{"compound": "TcRe2O6", "space_group": "P-31m, No. 162", "system": "(11-21) surface plane", "method": "DFT (r2SCAN)", "specific surface energy [J/m2]": 1.7}